According to B2GP-PLYP-D3(BJ)//ωB97X-D3(BJ), SH⁻ formation from gaseous Sb(SH)$_2$ by electron-induced ion-pair dissociation, leaving Sb(SH)⁺ (remark: not checked against measurements) has a thermochemical threshold at 0 K of 8.06 eV.
At the r2SCAN+rVV10//rev-vdW-DF2 level, O atom adsorbed on Ru(0001) at an O precoverage of 10.1 nm⁻² (lateral cell area: 1.59 nm²) (remark: the same calculation in rev-vdW-DF2 missed its lab check on clean surfaces) shows a ΔE$_{form}$ (ref. H$_2$O(g) and H$_2$(g)) of 0.10 eV.
At the r2SCAN+rVV10 level, B1 MgO with 4 substitutional Sr on the Mg sublattice per 16-formula-unit supercell (SG P1, 1 SQS cell, unstressed, pc axes a ≤ b ≤ c) (remark: not checked against measurements) shows a unit-cell edge length a of 4.461 angstrom, a unit cell parameter b of 4.466 angstrom, a cell parameter along the c axis of 4.539 angstrom, a cell volume per formula unit of 22.61 Å³ and a maximum lattice angle deviation from 90° of 0.7 deg.
At the PBEsol level, S at the Σ9 (221)[1-10] symmetric tilt grain boundary in fcc Ir (one solute atom per 0.89 nm²) (remark: the same calculation in r2SCAN missed its lab check) shows an impurity segregation energy from substitutional solution in bulk iridium, energetically most favourable site (negative if bound) of -1.48 eV.